[r2SCAN on r2SCAN+rVV10 geometries] a-Si:H (10% H, H₁₂Si₁₀₈ cell), reaction Si-H + HF → Si-F + H2 of one molecule with one Si-H bond, at one 1.5 Å bond picked for a low product, with the attacked Si bonded to 1 H and 3 Si, and the leaving H to 1 Si (remark: the same calculation in r2SCAN+rVV10 missed its lab check on reaction energies; a learned potential made the glass; some cells of the glass have a lower form): ΔEr (free gas + empty glass → reacted glass + free gaseous byproduct, < 0 if favorable) = -1.12 eV
[ωB97M-V/SMD//B3LYP-D4 with 12 explicit outer waters] [Ta(NH₂O)(OH)₄(H₂O)] in water, pentagonal bipyramidal, singlet, ligand bound by 1 O on N and 1 amine N; ligand, in any protonation state: hydroxylamine: total IAO charge of the explicit outer hydration shell = -0.03 e
[optB88-vdW//r2SCAN+rVV10] non-crystalline HfO₂ with 6.7 surface OH groups per square nanometer, reaction O-H* + MoO2Cl2 → O-MoO2Cl* + HCl at a full inhibitor layer of ethanol (bound by EtOH + OH* → C2H5O* + H2O; 5.9 per nm²), 1.19 nm² cell (remark: not checked against measurements; a surface atom is drawn up, over an unknown barrier; one patch of a glass that a learned potential made; the separated products may be too high): E(separated products) − E(separated reactants) = 0.62 eV
[RPBE] O atom in an interstitial site of the asymmetric 70° (10 6̄ 4̄ 1)/(8 6̄ 2̄ 9̄) GB in hcp Ru, site ranked 56 of 137 from the most stable by a learned potential, 0.99 solute atoms per nm² (remark: not checked against measurements): segregation energy E_seg, referenced to the lowest-energy site in bulk Ru (negative means segregation is favorable) = -0.92 eV
[r2SCAN molecular dynamics] amorphous SiO₂ (1.4 free OH nm⁻²), one impact of a neutral 25 eV Ar atom, incident along the normal, on a line that passes 1.52 Å from O 3.6 Å below the top and 1.12 Å from O 6.3 Å below the top, slab at 0 K, depths below the host's highest atom, negative above it (remark: the total energy wasn't well conserved; one trajectory, not a mean; a learned potential made the glass): change in potential energy ΔU at t = 517.5 fs = 2.63 eV, change in potential energy ΔU at t = 558 fs = 2.27 eV
[DFT (r2SCAN)] CaGe (Cmcm), r2SCAN structure, axes c < a < b: (ρ₀λ)_a, constant mean free path = 31.9 ×10⁻¹⁶ Ω m², product of bulk resistivity and electron mean free path for current along b, with constant mean free path = 54.4 ×10⁻¹⁶ Ω m², c-axis ρ₀λ figure of merit in the constant-mean-free-path approximation = 20.0 ×10⁻¹⁶ Ω m², product of bulk resistivity and electron mean free path ρ0λ (constant λ, conductivity averaged over directions) = 30.1 ×10⁻¹⁶ Ω m²
[PBE0-D3(BJ)//ωB97X-D3(BJ)] the product complex of the gas-phase protolysis NiCp2 + HCl → NiCpCl + CpH, triplet (remark: not checked against measurements): enthalpy relative to the separated reactants at 298 K = -27.1 kJ mol⁻¹
[r2SCAN ΔSCF] In-Ga-Zn oxide (amorphous, 1:1:2 metal atomic ratio), In atom (with a share of the trapped electrons; neighbours O at 2.08, 2.26, 2.32 and 2.40 Å; nearest metal Zn at 2.64 Å; 3.47 Å from the defect) at interstitial H (charge -1; as a hydroxyl; nearest metals Zn at 2.3 Å, Zn at 2.4 Å, In at 2.5 Å, Ga at 2.6 Å and Ga at 2.8 Å) (remark: not checked against measurements; a learned potential made the glass; it may ionize in a larger cell; metals trap two of the electrons, and in HSE06 such forms are almost never as stable as charge +1; without the cell's charged background, about 0.2 eV higher per unit of positive charge): EB(In 3d) − ⟨EB(In 3d, defect-free film)⟩ = -0.85 eV
[LDA on r2SCAN+rVV10 geometries] a free-standing (111) film of 5 cation layers cut from cubic P-43m ZrO2, at -6% biaxial strain, bare, held to its symmetry (remark: not checked against measurements): ΔE_bulk of the parent crystal at the same strain vs. the strain-free m-phase (P21/c) = 208.9 meV per cation
[r2SCAN on r2SCAN+rVV10 geometries] bare Ir(111), C atom (in C9H17N2Zr; bonded to 3 H and N; one of 4 alike) of reacted ZrCp(NMe2)3 (split into C9H17N2Zr (on Ir) and C2H6N (on Ir)), coverage 0.98 per nm² (remark: other products may be lower): ground-state q_Bader(C) = 0.30 e, Bader atomic charge q(C) in the core-hole final state, hole charge counted = -0.81 e, Bader electrons gained by the adsorbate upon core-hole creation (overestimates the charge transfer) = 0.62, initial-state C 1s CLS range over like atoms (max − min) = 0.06 eV
[rev-vdW-DF2] atomic silicon adsorbed as a layer on Al-terminated θ-CuAl₂(001), 1.46 nm² cell (remark: the surface itself rearranges): surface work function at 10.9 adsorbates/nm² = 4.69 eV, mean atoms-in-molecules (Bader) net charge per adsorbate at 10.9 per square nanometre = -0.59 e
[DFT (r2SCAN)] ZnInGaO₄ (R3m), oxygen monovacancy (V_O), ordered model, (1 Ga + 3 Zn)-coordinated O site, neutral (remark: a lower structure may have been missed; this charge state may not be the stable one): distance from the vacancy site to its 3 nearest Zn neighbors = 1.72 Å, distance of the nearest gallium neighbor from the vacancy center = 2.25 Å